{"formula": "atomic O on the Si-terminated C54-TiSi2(111) surface", "case": "axes a < b < c, the most weakly bound atom of an adsorbed layer of 10.3 O atoms/nm² (7 per cell), with the others left on the surface, most stable site", "xc": "rev-vdW-DF2", "remark": "the clean surface is partly reconstructed; metastable, as a structure with one of the layer's atoms under the surface lies lower", "lowest of three vibrational eigenfrequencies with only the O atom free to move [cm-1]": 205, "O vib. freq. (fixed host, 2nd highest of 3 modes) [cm-1]": 393, "highest of the three O normal-mode frequencies in a rigid host [cm-1]": 759}
{"formula": "TS for inward diffusion of O at Ru(0001)", "case": "O coverage 1.7 atoms/nm², between the most stable subsurface sites at depths of up to 2.15 Å and 2.15–4.3 Å", "xc": "rev-vdW-DF2", "lower of the two O vibrational frequencies perpendicular to the path (host atoms fixed) [cm-1]": 695, "O vibrational frequency (higher of two transverse modes, frozen lattice) [cm-1]": 758}